Simulation summary

Compound; Space group; Case; Method; Remark; Result
Ba₃OZn; Pm-3m; -; DFT (PBEsol); -; "electronic DOS in a window of about ±0.2 eV centered on the Fermi energy 1.032 states/eV per atom; polycrystalline shear modulus in the Voigt-Reuss-Hill approximation 14.27 GPa; Young's modulus E in the Hill approximation 37.49 GPa; elastic modulus C11 49.50 GPa; elastic modulus C12 25.49 GPa; elastic modulus C44 16.02 GPa"
LaSe₄Y; C2/m; -; HISS; -; "polycrystalline shear modulus in the Voigt-Reuss-Hill approximation 22.66 GPa; Young's modulus E in the Hill approximation 60.52 GPa; highest Γ-point phonon frequency of the simulation cell 310.8 1/cm; isotropic Poisson ratio (VRH) 0.335; aggregate compressional wave velocity VP 4.151 km s⁻¹; S-wave velocity of the polycrystalline material 2.066 km s⁻¹"
Al₂In₃N₂P₃; R3m; +1.2% uniaxial deformation along [1-100]; DFT (PBEsol); -; volume per atom 19 Å³/atom
AgHfIrSc; F-43m; -; r2SCAN meta-GGA; -; volume per atom 18 Å³/atom
PPt₅Sc; P4/mmm; -; r2SCAN meta-GGA; -; electronic DOS in a window of about ±0.2 eV centered on the Fermi energy 0.194 states/eV per atom
AsNbRu; F-43m; in the unit cell of NbRuSb; revPBE0; -; calculated minimum direct band gap 2.787 eV
Co₂PbSn₃; Fmm2; -; HSE06 hybrid DFT; without LO-TO splitting; maximum zone-center phonon frequency (no LO-TO splitting) 215 1/cm
P₄SbY₅; Immm; -; r2SCAN+SOC; -; E_f -1.8 eV atom⁻¹
GaGeInN₄Zn; Pm; in the unit cell of ZnInGaSnN₄; DFT (PBEsol); -; calculated band gap Eg 0.0 eV
Cu₃Ta; Pm-3m; in the unit cell of TaCo₃; HSE06 hybrid DFT; -; "electronic DOS in a window of about ±0.2 eV centered on the Fermi energy 0.777 states/eV per atom; average electron speed at the Fermi level 3.256 10⁵ m/s"
BaHfN2; P4/nmm; -; r2SCAN meta-GGA; -; volume per atom 18 Å³/atom
MgIrZn; I4mm; -; HSE06 hybrid DFT; -; "electronic DOS in a window of about ±0.2 eV centered on the Fermi energy 0.207 states/eV per atom; average electron speed at the Fermi level 9.168 10⁵ m/s"